1. fluorine substituting for oxygen in amorphous InGaZnO<sub>4</sub> with a low density of 4.75 g/cm³, O site, defect-free cell: d(O–Ga) = 1.88 Å, d(O–Zn) = 2.01 Å, d(O–In) = 2.26, 2.45 Å: HISS (remark: a learned potential made the glass; not checked against measurements; one site in one model; includes a lasting rearrangement of the glass) Fermi level, counted upwards from the conduction band minimum, at which the ion takes two electrons and parts into a neutral O vacancy and a distant ion (charge +1) 0.39 eV